compound & space group & system & functional & remark & result \\
\hline
SnMgLi$_2$Se$_4$ & P2/m & - & DFT (PBEsol) & without LO-TO splitting & highest phonon wavenumber at q = 0 (without LO–TO splitting) 302 cm^-1 \\
CuPt$_2$Zr & I4/mmm & lattice fixed to that of TiPt$_2$Cu & HSE06 hybrid DFT & without LO-TO splitting & highest phonon wavenumber at q = 0 (without LO–TO splitting) 248 cm^-1 \\
Ga$_2$AsSb & Cm & - & PET-OMAD-S (machine-learned potential) & - & min. optical phonon freq. at Γ (imag. as negative) 47.55 cm^-1 \\
Pt$_2$MnMg & Pmmm & external pressure of 1.5 GPa & HSE06 hybrid DFT & - & computed band gap 0.00 eV \\